[DFT-HSE06] Ti₂Te (001) surface (I4/mmm), 13.1 Å film (remark: doubtful: it includes the strain energy of another functional's geometry): surface energy σ = 2.36 J/m²
[DFT-r2SCAN] Ba₂SrZn (110) surface (P4mm), 8.5 Å film: surface energy σ = 0.38 J/m²
[r2SCAN+D3(BJ)-ATM] ZrAuGa (010) surface (Pnma), 8.0 Å film: surface energy σ = 2.11 J/m²
[r2SCAN+rVV10] Sr₂PdGa₁₀ (101) surface (I4/mmm), 8.6 Å film (remark: doubtful: it includes the strain energy of another functional's geometry): surface energy σ = 1.07 J/m²
[SevenNet-l3i5 (machine-learned potential)] Ti₃Pd₃Ge₂Si (10-10) surface (P-62m), 17.0 Å film: surface energy σ = 1.59 J/m²
[DFT-PBEsol] LaTiO3 (C2/m), (100) surface, 13.1 Å film: surface energy σ = 0.54 J/m²
[DFT-HSE06] Sc₄Zn₃Al (11-20) surface (R-3m), 7.0 Å film (remark: doubtful: it includes the strain energy of another functional's geometry): surface energy σ = 1.44 J/m²
[DFT-r2SCAN] Rb₂OsO₄ (101) surface (I-42m), 15.2 Å film: surface energy σ = 0.14 J/m²